{"formula": "C", "sg": "Fd3̄m, no. 227", "case": "native C interstitial, charge +1, spin 1/2, about D2 symmetry, nucleus: C with 4 C at 1.52 to 1.55 Å, 2.45 Å from the atom with the most spin, mean of 4 alike", "xc": "HSE06", "principal ¹³C hyperfine value (smallest in size) [MHz]": 3.80, "principal ¹³C hyperfine value (middle in size) [MHz]": 3.91, "principal ¹³C hyperfine value (largest in size) [MHz]": 6.19, "core-polarization part of the isotropic ¹³C hyperfine coupling [MHz]": 0.12}